DFT results

formula	system	functional	remark	result
pristine Mo(110)	reaction C3H9Si* + H2 → C3H10Si + H* at a full inhibitor layer of chlorotrimethylsilane (bound by SiMe3Cl → SiC3H9* + Cl*; 2.0 per nm²), 10 Pa gas pressure, 1.54 nm² cell	transition-state theory on rev-vdW-DF2//r2SCAN+rVV10	r2SCAN+rVV10 missed its lab check on layers' densities and losses; a barrierless path may exist; the adsorbed product is no minimum; the products lie above the transition state; the saddle covers only an earlier part of the step	log10 of net reaction events per site per second at 150 °C, disregarding competing reactions -2.4; log10 of net reaction events per site per second at 250 °C, disregarding competing reactions 1.1; log10 of net reaction events per site per second at 350 °C, disregarding competing reactions 1.6; log10 of net reaction events per site per second at 450 °C, disregarding competing reactions 1.8
amorphous SiO2 with 4.1 OH per nm²	reaction Mo(CO)6 → Mo(CO)5* + CO at a full inhibitor layer of butylphosphonic acid (bound by BuPO3H2 + OH* → PC4H10O3* + H2O; 3.4 per nm²), less one molecule per cell,, 1.45 nm² cell, gas at 10 Pa	transition-state theory on HSE06-D3(BJ)//r2SCAN+rVV10	not checked against measurements; from a constrained structure, not a true saddle; one patch of a glass that a learned potential made; the slab has a lower form; with estimated vibrations	log10 of net reaction events per site per second at 150 °C, disregarding competing reactions -19.0; log10 of net reaction events per site per second at 250 °C, disregarding competing reactions -15.5; log10 of net reaction events per site per second at 350 °C, disregarding competing reactions -13.0
pristine Ru(0001)	reaction HfI4 → HfI3* + I* at a full inhibitor layer of aniline (bound by aniline → C6H6N* + ½ H2; 1.9 per nm²), 10 Pa gas pressure, 1.57 nm² cell	transition-state theory on optB88-vdW//r2SCAN+rVV10	not checked against measurements; an unconfirmed saddle; the inhibitors move aside, over an unknown barrier; with estimated vibrations	log10 of net reaction events per site per second at 150 °C, disregarding competing reactions 4.0; log10 of net reaction events per site per second at 250 °C, disregarding competing reactions 3.9; log10 of net reaction events per site per second at 350 °C, disregarding competing reactions 3.9
amorphous Al2O3 with 7.2 OH per nm²	reaction O-H* + Mo(NMe2)4 → O-Mo(NMe2)3* + HNMe2 (Mo(NMe2)4 = tetrakis(dimethylamido)molybdenum) at a full inhibitor layer of acetylacetone (enol) (bound by Hacac + OH* → C5H7O2* + H2O; 3.6 per nm²), less one molecule per cell,, 1.11 nm² cell, gas at 10 Pa	transition-state theory on r2SCAN+rVV10	not checked against measurements; one patch of a glass that a learned potential made; the slab has a lower form; with estimated vibrations	log10 of net reaction events per site per second at 150 °C, disregarding competing reactions -18.3; log10 of net reaction events per site per second at 250 °C, disregarding competing reactions -15.9; log10 of net reaction events per site per second at 350 °C, disregarding competing reactions -14.2
amorphous Si<sub>3</sub>N<sub>4</sub> surface with 4.3 NH<sub>2</sub> nm⁻² and 4.3 NH nm⁻²	reaction N-H* + Mo(MeCp)(CO)2(NO) → N-Mo(CO)2(NO)* + MeCpH (Mo(MeCp)(CO)2(NO) = dicarbonyl(methylcyclopentadienyl)(nitrosyl)molybdenum) at a full inhibitor layer of acetic acid (bound by AcOH + NH2* → C2H3O2* + NH3; 4.3 per nm²), less one molecule per cell,, 10 Pa gas pressure, 1.16 nm² cell	transition-state theory on r2SCAN+rVV10	not checked against measurements; its edge-sharing tetrahedra may be unusually reactive; one patch of a glass that a learned potential made; the slab has a lower form; with estimated vibrations	log10 of net reaction events per site per second at 150 °C, disregarding competing reactions -18.8; log10 of net reaction events per site per second at 250 °C, disregarding competing reactions -15.7; log10 of net reaction events per site per second at 350 °C, disregarding competing reactions -13.5
TiN(100) (clean surface)	reaction benzaldehyde → C7H5O* + H* (by C-H scission, on the surface's metal atoms), 10 Pa gas pressure, 1.16 nm² cell	transition-state theory on rev-vdW-DF2//r2SCAN+rVV10	this method missed its lab check on sticking probabilities; assumes that the H is carried off; the product is barely a minimum	log10 of net reaction events per site per second at 150 °C, disregarding competing reactions -7.7; log10 of net reaction events per site per second at 250 °C, disregarding competing reactions -3.7; log10 of net reaction events per site per second at 350 °C, disregarding competing reactions -1.1; log10 of net reaction events per site per second at 450 °C, disregarding competing reactions -0.8
pristine W(110)	reaction MoCp2H2 → MoH(C5H5)2* + H* (MoCp2H2 = bis(cyclopentadienyl)dihydridomolybdenum) at a full inhibitor layer of aniline (bound by aniline → C6H6N* + ½ H2; 2.0 per nm²), less one molecule per cell,, 10 Pa gas pressure, 1.48 nm² cell	transition-state theory on optB88-vdW//r2SCAN+rVV10	not checked against measurements; an unconfirmed saddle; assumes that the H is carried off; with estimated vibrations	log10 of net reaction events per site per second at 150 °C, disregarding competing reactions 4.2; log10 of net reaction events per site per second at 250 °C, disregarding competing reactions 4.2; log10 of net reaction events per site per second at 350 °C, disregarding competing reactions 4.1
native cobalt oxide, modelled as wurtzite CoO(0001) with 5.7 bridging OH/nm²	reaction [C5H7O2]* + Hf(NMe2)4 → NMe2* + [C5H7O2]Hf(NMe2)3* (Hf(NMe2)4 = tetrakis(dimethylamido)hafnium) at a full inhibitor layer of acetylacetone (enol) (bound by Hacac + OH* → C5H7O2* + H2O; 2.8 per nm²), 10 Pa gas pressure, 1.40 nm² cell	transition-state theory on HSE06-D3(BJ)//r2SCAN+rVV10	not checked against measurements; a higher saddle may lie on the way; a surface atom is drawn up, over an unknown barrier; an unconfirmed saddle; other bonds change too; with estimated vibrations	log10 of net reaction events per site per second at 150 °C, disregarding competing reactions -38.9; log10 of net reaction events per site per second at 250 °C, disregarding competing reactions -32.5; log10 of net reaction events per site per second at 350 °C, disregarding competing reactions -28.1
OH-terminated amorphous Ta<sub>2</sub>O<sub>5</sub> (4.7 OH nm⁻²)	reaction SiMe3(NMe2) → SiC5H15N(H)* (in which the surface's O-H bond parts, with what it took from the surface in brackets; SiMe3(NMe2) = (dimethylamino)trimethylsilane), 10 Pa gas pressure, 1.27 nm² cell	transition-state theory on r2SCAN+rVV10	this method missed its lab check on sticking probabilities; no saddle was found; one patch of a glass that a learned potential made; the product can fall back, so it assumes a further step that takes 1 s; the slab has a lower form	log10 of net reaction events per site per second at 150 °C, disregarding competing reactions 0.8; log10 of net reaction events per site per second at 250 °C, disregarding competing reactions -2.1; log10 of net reaction events per site per second at 350 °C, disregarding competing reactions -4.1; log10 of net reaction events per site per second at 450 °C, disregarding competing reactions -5.5
amorphous HfO2 with 6.7 OH per nm²	reaction AcOH → OAc* + H* (by O-H scission; AcOH = acetic acid), 1.19 nm² cell, gas at 10 Pa	transition-state theory on ωB97M-V//r2SCAN+rVV10	r2SCAN+rVV10 missed its lab check on sticking probabilities; no saddle was found; one patch of a glass that a learned potential made; other bonds change too; the product can fall back, so it assumes a further step that takes 1 s	log10 of net reaction events per site per second at 150 °C, disregarding competing reactions 3.7; log10 of net reaction events per site per second at 250 °C, disregarding competing reactions 0.4; log10 of net reaction events per site per second at 350 °C, disregarding competing reactions -1.8; log10 of net reaction events per site per second at 450 °C, disregarding competing reactions -3.3
pristine Cu(111)	reaction Ru(EtCp)2 → Ru(EtCp)* + EtCp* (Ru(EtCp)2 = bis(ethylcyclopentadienyl)ruthenium) at a full inhibitor layer of aniline (bound by aniline → C6H6N* + ½ H2; 5.4 per nm²), less one molecule per cell,, 10 Pa gas pressure, 1.48 nm² cell	transition-state theory on rev-vdW-DF2//r2SCAN+rVV10	not checked against measurements; a surface atom is drawn up, over an unknown barrier; from a constrained structure, not a true saddle; the final products' energy is unknown; the top may be a constrained point on the way into the layer; with estimated vibrations	log10 of net reaction events per site per second at 150 °C, disregarding competing reactions -58.1; log10 of net reaction events per site per second at 250 °C, disregarding competing reactions -47.1; log10 of net reaction events per site per second at 350 °C, disregarding competing reactions -39.6
Si(100)-(2×1), with one H on each dimer atom	reaction [C4H9O3P]H* + HfCl4 → [C4H9O3P]HfCl3* + HCl at a full inhibitor layer of butylphosphonic acid (bound by BuPO3H2 + H* → PC4H10O3* + H2; 5.1 per nm²), less one molecule per cell,, 1.18 nm² cell, gas at 10 Pa	transition-state theory on rev-vdW-DF2//r2SCAN+rVV10	not checked against measurements; from a constrained structure, not a true saddle; the products lie above the transition state; with estimated vibrations	log10 of net reaction events per site per second at 150 °C, disregarding competing reactions -4.2; log10 of net reaction events per site per second at 250 °C, disregarding competing reactions -3.4; log10 of net reaction events per site per second at 350 °C, disregarding competing reactions -2.9